First-principles data

transition-state theory on rev-vdW-DF2//r²SCAN+rVV10 (no better than guessing on published processes) run on pair of bare Ru(0001) and, as its reference, amorphous HfO2 with 6.7 OH/nm², initial uptake of (cyclopentadienyl)tris(dimethylamido)hafnium after the inhibitor butanal (100 Pa; a full layer wherever it stays), at 10 Pa precursor (remark: this method missed its lab check on sticking probabilities; first steps on ideal surfaces, not a film's selectivity; one patch of a glass that a learned potential made; this approach missed its lab check on selectivity; uptake on HfO2 is rough; uptake on Ru(0001) may be too high) finished: log10 of the uptake rate on Ru(0001) over that on HfO2 (150 °C) = -16.3, log10 of the uptake rate on Ru(0001) over that on HfO2 (250 °C) = -15.3, log10 of the uptake rate on Ru(0001) over that on HfO2 (350 °C) = -14.2